Task: estimate the r2SCAN+rVV10 result for the reaction BH3(g) → BH2* + H* (dissociative adsorption) at the two atoms of one dimer (bare Si and bare Si) on otherwise Br-saturated Si(001)(2×1) (2.36 nm² simulation cell) (remark: this method missed its lab check on barriers; a higher saddle may lie on the way; the saddle covers only a later part of the step).
Answer: activation barrier relative to the start of the reaction pathway 0.04 eV, transition state energy with respect to the isolated reactants -2.27 eV and activation energy for the back reaction 0.05 eV

Q: What does optB88-vdW//r2SCAN+rVV10 give for the reaction O-H* + Si(nPr)Cl3 → O-Si(nPr)Cl2* + HCl (Si(nPr)Cl3 = trichloro(propyl)silane) on SiOCH, modeled as methylated amorphous SiO₂ with 2.8 Si-CH₃ and 1.4 OH per nm² (1.45 nm² periodic slab model) (remark: r2SCAN+rVV10 missed its lab check on barriers; one patch of a glass that a learned potential made; the slab may have a lower form)?
A: The activation energy Ea referenced to the adsorbed state is 1.16 eV and the TS energy relative to separated reactants is 0.27 eV.